Simulation summary

According to PBEsol+D3(BJ), H2InIBr4 in P1, no. 1 has an energy of mixing from H2InI5 and H2InBr5 in the P1 structure of 13.85 meV/atom.